Computed values

formula & system & functional & remark & dissociation energy D_0 [eV] \\
\hline
gas-phase dissociation MoCl3(OMe)⁺ → MoCl2(OMe)⁺ + Cl & - & ωB97M-V//ωB97X-D3(BJ) & not checked against measurements & 3.18 \\
gas-phase dissociation InH2(tBu)⁻ → InH(tBu) + H⁻ & - & ωB97M-V//ωB97X-D3(BJ) & not checked against measurements & 2.79 \\
the gas-phase dissociation SiBr(OMe)2⁺ → Si(OMe)2 + Br⁺ & - & ωB97M-V//ωB97X-D3(BJ) & not checked against measurements & 7.03 \\
dissociation of gaseous C2F3Br⁺ into CF2CBr and F⁺ & parent molecule: bromotrifluoroethylene & ωB97M-V//ωB97X-D3(BJ) & not checked against measurements & 13.10 \\
gas-phase dissociation Al(Me-amd)⁺ → Al⁺ + Me-amd & Me-amd: N,N'-dimethylacetamidinato & ωB97M-V//ωB97X-D3(BJ) & not checked against measurements & 3.44 \\
the gas-phase dissociation MoF2⁻ → MoF + F⁻ & - & ωB97M-V//ωB97X-D3(BJ) & not checked against measurements; a ground state's spin is unsure & 3.21 \\
anion dissociation (HfH3Cl⁻ → HfH3 + Cl⁻, gas phase) & - & ωB97M-V//ωB97X-D3(BJ) & not checked against measurements & 2.73 \\
gas-phase dissociation CF2=CH⁻ → CF2C + H⁻ & parent molecule: 2,2-difluorovinyl radical & ωB97M-V//ωB97X-D3(BJ) & not checked against measurements & 5.47 \\
removal of one neutral NH2 fragment from the free LaBr2(NH2)⁻ ion to leave LaBr2⁻ & - & ωB97M-V//ωB97X-D3(BJ) & not checked against measurements & 3.91 \\
gas-phase dissociation Mo(SiMe3)F5⁺ (rearranged) → Mo(SiMe3)F4⁺ (rearranged) + F & - & ωB97M-V//ωB97X-D3(BJ) & not checked against measurements & 4.09 \\
the gas-phase dissociation Sn(CH2SiMe3)Cl3⁻ → Sn(CH2SiMe3)Cl2 + Cl⁻ & - & ωB97M-V//ωB97X-D3(BJ) & not checked against measurements & 1.96 \\
gas-phase dissociation YMe2⁺ → YMe + CH3⁺ & - & ωB97M-V//ωB97X-D3(BJ) & not checked against measurements & 6.38 \\
gas-phase dissociation SeMe(NHMe)⁻ (in loosely held pieces) → SeMe + NHMe⁻ & - & ωB97M-V//ωB97X-D3(BJ) & not checked against measurements; the ion is at best metastable & 1.73 \\
anion dissociation (ScCl2(NCO)⁻ → ScCl(NCO) + Cl⁻, gas phase) & - & ωB97M-V//ωB97X-D3(BJ) & not checked against measurements; unsure, as CCSD(T) disagrees & 3.54 \\
gas-phase dissociation CuCl(vtms)⁺ (rearranged) → CuCl⁺ + SiMe3(vinyl) & vtms: vinyltrimethylsilane & ωB97M-V//ωB97X-D3(BJ) & not checked against measurements; the double hybrid and the other functionals disagree & 3.01 \\
gas-phase dissociation RhCp(PMe3)⁺ → RhCp + PMe3⁺ & - & ωB97M-V//ωB97X-D3(BJ) & not checked against measurements & 3.94 \\